We ran PBE on SrCaSn<sub>2</sub>O<sub>6</sub> (space group Fm-3m) and found that its elastic Debye temperature is 542.3 K.
We ran MACE-MPA-0 (machine-learned potential) on HfSnSiGeO<sub>8</sub> (space group I-4m2) and found that its elastic Debye temperature is 510.8 K.
We ran SevenNet-l3i5 (machine-learned potential) on In<sub>2</sub>Ga<sub>2</sub>Sb<sub>3</sub>P (space group R3m) and found that its elastic Debye temperature is 198.7 K.
We ran PET-MAD-S 1.6 (machine-learned potential) on CaZnSnSe<sub>4</sub> (space group Aem2) and found that its elastic Debye temperature is 202.9 K.